DFT results

Crystal & Functional & Remark & Atomic adsorption energy with respect to the isolated atom (negative means binding) [eV] \\
\hline
a single Cu adatom on Ru(0001) with Ni in a quarter of its top layer & RPBE & the same calculation in r2SCAN+rVV10 missed its lab check on metal adatoms; the added element's arrangement is assumed & -2.695 \\
single Cu adatom on 0.25 ML N/Cu(111) & RPBE & the same calculation in r2SCAN+rVV10 missed its lab check on metal adatoms; the added element's arrangement is assumed & -3.049 \\
a single Ru adatom on one layer of pseudomorphic Pd on Mo(110) & RPBE & the same calculation in r2SCAN+rVV10 missed its lab check on metal adatoms; the added element's arrangement is assumed & -2.882 \\